formula  space group  system  method  remark  onset of strong absorption (10 per μm) [eV]  reflectance at 589 nm [%]  refractive index at 589 nm  extinction coefficient at 589 nm  refractive index at 193 nm  extinction coefficient at 193 nm
Zn<sub>5</sub>HgSiO<sub>8</sub>  Immm  -  DFT-r2SCAN  -  3.243  14.91  2.257  0.028  2.106  0.721
InAl<sub>3</sub>Te<sub>4</sub> (indium aluminum telluride)  P6<sub>3</sub>mc  -  B1WC  -  2.949  26.38  3.112  0.011  1.394  2.660
Ta<sub>2</sub>VO<sub>6</sub> (tantalum vanadium oxide)  P4<sub>2</sub>/mnm  under biaxial strain of +2% in the (001) plane  DFT-HSE06  not the ground state  1.756  25.19  2.723  0.837  2.381  1.190
ZrTiPd2Si2  R3m  +0.8% biaxial strain in the (11-20) plane  DFT-r2SCAN  -  1.637  56.22  5.663  2.710  1.737  2.649